Simulation summary

When those unreacted O-H bonds that were held in place (7 per cell) around the step O-MoCl4* + H2O + H2O → O-MoCl3(OH)* + HCl + H2O (earlier: MoCl5 binds at O-H and loses Cl as HCl) on α-cristobalite SiO2(101) with 4.9 single silanols per nm² (1.6 nm² cell) is calculated with finite-field PBEsol (remark: not checked against measurements; each bond is taken as a local mode), the summed IR stretch intensity (before the step, E ⊥ surface) is 323 km/mol.
When those unreacted Si-H bonds that were held in place (7 per cell) around the step Si-H* + B2H6 → Si-B2H5* + H2 on hydrogen-terminated silicon (100)-(2×1) with one hydrogen atom at each end of every dimer (cell area 1.2 nm²) is calculated with finite-field PBEsol (remark: not checked against measurements; the product may have lower forms; each bond is taken as a local mode), the post-reaction IR intensity summed over their stretching modes, with the field perpendicular to the surface is 87 km/mol.